| formula | symmetry | theory | remark | result | measured |
|---|---|---|---|---|---|
| bilayer with HfNCl on top of Sb2Te3 | - | r2SCAN+rVV10 with HSE06 band edges | - | conduction band discontinuity ΔEc (positive if higher in the top layer) 0.343 eV | - |
| CuAu3(100) on rhombohedral InSe(0001) | - | r2SCAN+rVV10 | - | d_min (film–substrate) 2.55 Å; dipole-induced potential shift at the interface 0.538 eV | - |
| Sn(101) on trigonal La2O3(0001) | - | r2SCAN+rVV10 | this method failed a lab check: work of separation | work per unit area to separate the interface into two free surfaces 0.592 J m⁻² | - |
| Fd-3m C(100) on R-3c AlF3(01-12) | - | r2SCAN+rVV10 with HSE06 band edges | - | valence band discontinuity ΔEv (positive if higher in the film) 6.58 eV; conduction band discontinuity ΔEc (positive if higher in the film) 1.14 eV | - |
| TiTc(100) on BiF3(010) | - | r2SCAN+rVV10 | this method failed a lab check: work of separation | work per unit area to separate the interface into two free surfaces 2.61 J m⁻² | - |
| YPd3(110) on IrSi(010) | - | r2SCAN+rVV10 | - | work per unit area to separate the interface into two free surfaces 3.62 J m⁻²; d_min (film–substrate) 2.33 Å; contact potential Vc -0.499 eV | - |
| Fm-3m TiN(100) on Pmn21 Cu2CdSiS4(010) | - | r2SCAN+rVV10 | this method failed a lab check: work of separation | work per unit area to separate the interface into two free surfaces 0.712 J m⁻² | - |
| bilayer with SrFI on top of SnSe2 | - | r2SCAN+rVV10 with HSE06 band edges | - | conduction band discontinuity ΔEc (positive if higher in the top layer) 3.26 eV | - |
| InSe(0001) [P6_3/mmc] on PtS(101) | - | r2SCAN+rVV10 | - | work per unit area to separate the interface into two free surfaces 0.304 J m⁻²; d_min (film–substrate) 3.31 Å; dipole-induced potential shift at the interface -0.211 eV | - |
| Pt(110) on Hf5Ge3(0001), coincidence cell 2 | - | r2SCAN+rVV10 | - | work per unit area to separate the interface into two free surfaces 6.61 J m⁻²; d_min (film–substrate) 2.41 Å; contact potential Vc 2.17 eV | - |
| V2AlC(10-10) on AlWO4(20-1) | - | r2SCAN+rVV10 | this method failed a lab check: work of separation | work per unit area to separate the interface into two free surfaces 1.59 J m⁻² | - |
| C2/m Ga2O3(100) on Fd-3m C(111) | - | r2SCAN+rVV10 with HSE06 band edges | - | valence band discontinuity ΔEv (positive if higher in the film) -2.30 eV; conduction band discontinuity ΔEc (positive if higher in the film) -3.43 eV | C on Ga2O3 (β): Schottky barrier for electrons 1.5 eV (single crystal, (-201) face, graphitic carbon contact, after annealing at 595 K in N2, I-V) |
| CuAu(101) on Al2O3(01−12) (corundum structure) | - | r2SCAN+rVV10 with HSE06 band edges | - | Schottky barrier height for electrons 4.27 eV | - |
| Al(111) on V3Ge(110), coincidence cell 4 | - | r2SCAN+rVV10 | - | work per unit area to separate the interface into two free surfaces 4.32 J m⁻²; d_min (film–substrate) 2.54 Å; contact potential Vc 0.278 eV | - |
| Pt3Be/amorphous ZrO2 gate stack | - | DFT (r2SCAN) | a learned potential made the glass; this method failed a lab check: effective work function on HfO₂ | effective metal work function 4.96 eV | - |
| rhombohedral CuAlO2(01-12) on TiO2(100) [P4_2/mnm], coincidence cell 2 | - | r2SCAN+rVV10 | - | work per unit area to separate the interface into two free surfaces 1.33 J m⁻²; d_min (film–substrate) 1.85 Å; dipole-induced potential shift at the interface -0.802 eV | - |
| As1 Br1 Cd2 | #122 | r2SCAN+rVV10 | - | B0 37 GPa | - |
| BaZrO3(100) on PbS(100), coincidence cell 3 | - | r2SCAN+rVV10 | - | work per unit area to separate the interface into two free surfaces 0.656 J m⁻²; d_min (film–substrate) 2.64 Å; dipole-induced potential shift at the interface -0.462 eV | - |
| Cr(110) on a CaTiO3(100) substrate | - | r2SCAN+rVV10 | this method failed a lab check: a work of adhesion's change between two substrates | contact angle θ 111 ° | - |
| Li on AlGaAs2(001) | - | r2SCAN with HSE06 band edges | this method failed a lab check: a barrier's change between two contacts on one III–V crystal; this method failed a lab check: a barrier's change between two nitrides or other such compounds on Si or Ge | Schottky barrier height for electrons 0.101 eV; Schottky barrier height for holes 1.64 eV | - |
| Pt3In/amorphous Al2O3 gate stack | - | DFT (r2SCAN) | a learned potential made the glass | vacuum work function of the separated metal slab 4.79 eV; unrelaxed work of separation 1.07 J m⁻² | - |
| ZnF2(101)/RbErS2(10-14) heterostructure, coincidence cell 2 | - | r2SCAN+rVV10 with HSE06 band edges | 4f levels left out | valence band discontinuity ΔEv (positive if higher in the film) -3.63 eV; conduction band discontinuity ΔEc (positive if higher in the film) -0.635 eV | - |
| bilayer with BiTeI on top of Mo0.5W0.5Te2 | - | HSE06 with r2SCAN's spin-orbit shift | unreliable, as it has next to no gap | calculated bandgap of the bottom layer 1.29 eV; calculated bandgap of the top layer 1.17 eV | - |
| P42/mnm GeO2(110) on P42/mnm TiO2(100), fit 4 | - | r2SCAN+rVV10 with HSE06 band edges | - | valence band discontinuity ΔEv (positive if higher in the film) -1.72 eV; conduction band discontinuity ΔEc (positive if higher in the film) -1.34 eV | - |
| ZrFe6Ge6 | P6/mmm | DFT (r2SCAN) | - | density 7.92 g cm⁻³; formation energy ΔEcp relative to the most competing phases -15 meV per atom; atomisation energy per atom 4.59 eV/atom; DOS at the Fermi level 0.19 per eV per atom | - |
| ZnS0.625Te0.375/ZnSe heterostructure (substrate: GaAs(001)) | - | HSE06+SOC | - | conduction band discontinuity ΔEc (positive if higher in the second layer) -0.145 eV; valence band discontinuity ΔEv (positive if higher in the first layer) 0.433 eV; calculated bandgap of the first layer 2.03 eV; calculated bandgap of the second layer 2.32 eV | - |
| In0.25Ga0.75Sb/AlP0.0625Sb0.9375 heterostructure (substrate: In0.25Ga0.75Sb(001)) | - | HSE06+SOC | - | conduction band discontinuity ΔEc (positive if higher in the second layer) 0.554 eV; valence band discontinuity ΔEv (positive if higher in the first layer) 0.447 eV; calculated bandgap of the first layer 0.320 eV; calculated bandgap of the second layer 1.32 eV | - |
| BaSnO3(100) on RuTe2(100) | - | r2SCAN+rVV10 | - | work per unit area to separate the interface into two free surfaces 0.534 J m⁻²; d_min (film–substrate) 2.66 Å; dipole-induced potential shift at the interface 0.0363 eV | - |
| Cr3Si(110) on Rb2PtS2(011) | - | r2SCAN+rVV10 | - | d_min (film–substrate) 2.27 Å; dipole-induced potential shift at the interface 2.65 eV | - |
| film of Lu(10-10) on SiO2(110) [I-42d] | - | r2SCAN+rVV10 with HSE06 band edges | this method failed a lab check: a barrier's change between two metals on one substrate | Schottky barrier height for electrons 2.29 eV; Schottky barrier height for holes 5.54 eV | - |
| NbIr3(100) on δ-NbN(100) | - | r2SCAN+rVV10 | - | work per unit area to separate the interface into two free surfaces 3.75 J m⁻²; d_min (film–substrate) 2.18 Å | - |
| Ta2O5(100) on YScO3(110) | - | r2SCAN+rVV10 | - | work per unit area to separate the interface into two free surfaces 1.92 J m⁻²; d_min (film–substrate) 1.99 Å; dipole-induced potential shift at the interface 2.17 eV | - |